At the hybrid DFT (HSE06) level, ordered RhSbSe0.25S0.75 (R3, no. 146) (ε_biax = -1.5% in the (0001) plane) shows a lattice parameter along the a axis of 8.467 Å, a lattice parameter c of 10.56 Å, a density of 8.162 g/cm^3, a nearest-neighbor distance averaged over all atoms of 2.462 Å, a d_min(Sb–first shell) of 2.480 Å and a longest center-to-vertex distance in the Sb coordination polyhedron of 2.588 Å.
At the hybrid DFT (HSE06) level, CsBiSSe (R3m) (-0.8% biaxial strain in the (0001) plane) shows a lattice parameter along the a axis of 4.224 Å, a lattice parameter c of 24.80 Å, a density of 5.886 g/cm^3, a nearest-neighbor distance averaged over all atoms of 3.037 Å, a d_min(Cs–first shell) of 3.464 Å and a longest center-to-vertex distance in the Cs coordination polyhedron of 3.598 Å.
At the DFT (PBEsol) level, Co1 Cu6 Ni1 (Cmmm, no. 65) shows a lattice parameter along the a axis of 2.643 Å, a b-axis lattice constant of 4.082 Å, a lattice parameter c of 16.48 Å, a density of 9.318 g/cm^3 and a nearest-neighbor distance averaged over all atoms of 2.427 Å.
According to DFT (r2SCAN), tetragonal Ca3Mn2O7 (remark: not the ground state) has a lattice parameter along the a axis of 3.719 Å, a lattice parameter c of 19.17 Å, a density of 4.285 g/cm^3 and a nearest-neighbor distance averaged over all atoms of 2.000 Å. Experiment gives Ca3Mn2O7 (I4/mmm) a = 3.683, c = 19.575 Å (Ruddlesden-Popper n=2).